Task: estimate the r2SCAN result for Ru3HfSc2Si3 (No. 38).
Answer: formation energy per atom -0.99 eV atom⁻¹

Q: What does LDA give for GaAg3P2O8 (No. 12)?
A: The calculated E_g^dir is 1.696 eV.

Task: estimate the HSE06 result for PbCaS2 (No. 12).
Answer: calculated band-gap energy 2.43 eV

Task: estimate the HSEsol result for MoTi2Si2 (No. 12).
Answer: calculated band-gap energy 0.00 eV